First-principles data

Within harmonic transition-state theory on rev-vdW-DF2, the reaction NiCl2* + H* → NiCl* + HCl* on Ni-terminated δ-Ni2Si(100) (axes b < a < c) precovered with 11.5 H per nm² (surface cell area 1.05 nm²) (remark: this method missed its lab check on clean surfaces' barriers; the layer rearranges into a higher form than its reference, and a lower one may exist; the path's real top is probably higher; only an estimate, as no saddle converged) is found to have a log10 of the forward rate coefficient in s⁻¹ per surface site at 200 °C, for unit coverages of the reactants of 8.4, a log10 of the forward rate coefficient in s⁻¹ per surface site at 300 °C, for unit coverages of the reactants of 9.2 and a log10 of the forward rate coefficient in s⁻¹ per surface site at 400 °C, for unit coverages of the reactants of 9.8.

Within harmonic transition-state theory on optB88-vdW//rev-vdW-DF2, the elementary step N$_2$H$_4$* → NH$_2$NH* + H* on F-covered Rh(111) with 11.9 preadsorbed F atoms per nm² (surface cell area 1.01 nm²) (remark: the same calculation in rev-vdW-DF2 missed its lab check on clean surfaces' barriers; a lower path, on which other bonds change too, may exist) is found to have a 200 °C forward rate constant, log10(k/s⁻¹) of -10.6, a 300 °C forward rate constant, log10(k/s⁻¹) of -6.3, a 400 °C forward rate constant, log10(k/s⁻¹) of -3.3 and a log₁₀(k_−1/s⁻¹), reverse step, per site with θ = 1 for each reacting adsorbate, T = 300 °C of 2.3.

the reaction Zn(C$_2$H$_5$)$_2$* → Zn(C$_2$H$_5$)* + C$_2$H$_5$* on Mo(110) precovered with 2.3 (Cp) per nm² (surface cell area 1.75 nm²) was studied in harmonic transition-state theory on optB88-vdW//rev-vdW-DF2 (remark: the same calculation in rev-vdW-DF2 missed its lab check on clean surfaces' barriers; no saddle was found on the path; may be too fast, as any rise to the separated fragments isn't counted), where its 200 °C forward rate constant, log10(k/s⁻¹) equals 12.6, its 300 °C forward rate constant, log10(k/s⁻¹) equals 12.9, its 400 °C forward rate constant, log10(k/s⁻¹) equals 13.0 and its log10 of the reactive sticking coefficient at 300 °C, neglecting site blocking by the layer equals 0.0.

Within harmonic transition-state theory on rev-vdW-DF2, the loss of one I atom from adsorbed CH$_3$I to the Pt(111) surface, leaving CH$_3$* and I* (remark: this method missed its lab check on barriers) is found to have a 200 °C forward rate constant, log10(k/s⁻¹) of 6.9, a 300 °C forward rate constant, log10(k/s⁻¹) of 7.9, a 400 °C forward rate constant, log10(k/s⁻¹) of 8.7, a log₁₀(k_−1/s⁻¹), reverse step, per site with θ = 1 for each reacting adsorbate, T = 300 °C of -3.2 and a log10 of the reaction probability per gas-surface collision at 300 °C of 0.0.

Within harmonic transition-state theory on RPBE//rev-vdW-DF2, the reaction Ir(MeCp)(cod)* → Ir(cod)* + (MeCp)* on Ir(111) precovered with 5.6 CO per nm² (1.61 nm² cell, cod: 1,5-cyclooctadiene) (remark: DFT didn't follow the whole path; may be too fast, as any rise to the separated fragments isn't counted; the reactant is unbound in this method, so this means little) is found to have a 200 °C forward rate constant, log10(k/s⁻¹) of -7.4, a 300 °C forward rate constant, log10(k/s⁻¹) of -3.9 and a 400 °C forward rate constant, log10(k/s⁻¹) of -1.5.

the reaction Ti(NH3)CpCl* → Ti(HCl)(NH2)(Cp)* on N/Ti-terminated TiN(100) was studied in harmonic transition-state theory on optB88-vdW//rev-vdW-DF2 (remark: the same calculation in rev-vdW-DF2 missed its lab check on barriers; the path's real top is probably higher; probably too high; only an estimate, as no saddle converged), where its 200 °C forward rate constant, log10(k/s⁻¹) equals -17.4, its 300 °C forward rate constant, log10(k/s⁻¹) equals -12.1 and its 400 °C forward rate constant, log10(k/s⁻¹) equals -8.5.

Within harmonic transition-state theory on RPBE//rev-vdW-DF2, CH$_3$N(CH)CH$_3$* → CH$_3$N(CH)CH$_2$* + H* on Al/Ru-terminated RuAl(110) is found to have a 200 °C forward rate constant, log10(k/s⁻¹) of 8.9, a 300 °C forward rate constant, log10(k/s⁻¹) of 9.8, a 400 °C forward rate constant, log10(k/s⁻¹) of 10.4 and a log₁₀(k_−1/s⁻¹), reverse step, per site with θ = 1 for each reacting adsorbate, T = 300 °C of 6.4.

Within harmonic transition-state theory on RPBE//rev-vdW-DF2, the reaction Ru(hfac)2(CO)2* → Ru(CF3C(O)CC(CF3)O)(hfac)(CO)2* + H* on Ru(0001) precovered with 5.0 H per nm² (1.59 nm² cell, hfac: hexafluoroacetylacetonate) (remark: the search may have missed a lower arrangement of the layer; may be too fast, as any rise to the separated fragments isn't counted; the reactant is unbound in this method, so this means little) is found to have a 200 °C forward rate constant, log10(k/s⁻¹) of 3.5, a 300 °C forward rate constant, log10(k/s⁻¹) of 5.3 and a 400 °C forward rate constant, log10(k/s⁻¹) of 6.5.